Calculated properties

LiSrY2(BO3)3 (P321) by r²SCAN => ⟨q_Bader⟩(Li) 0.90 e, ⟨q_Bader⟩(Sr) 1.66 e, ⟨q_Bader⟩(Y) 2.30 e, ⟨q_Bader⟩(B) 2.41 e, ⟨q_Bader⟩(O) -1.60 e